Q: What does SCAN+rVV10 give for monoclinic C₆H₁₄Cl₄CoSb₂ (space group P2₁/c)?
A: The largest spin moment on one atom is 2.581 μB.

Task: estimate the HSE06 result for Mn2TaS4 (space group C2/m).
Answer: net magnetic moment 1.3 μB per atom

Task: estimate the PET-OMat-S (machine-learned potential) result for Ru5Au (space group P4/mmm) (on the lattice of Pt5Au).
Answer: shear modulus (Hill average) 81.17 GPa, Young's modulus (Hill average) 206.7 GPa, elastic constant C11 325.0 GPa, elastic constant C12 77.74 GPa, elastic constant C13 95.11 GPa and elastic constant C33 204.1 GPa

Task: estimate the optPBE-vdW result for trigonal S₂Se₄Sn₂Ti (space group P3̄m1).
Answer: volume 25 Å³ per atom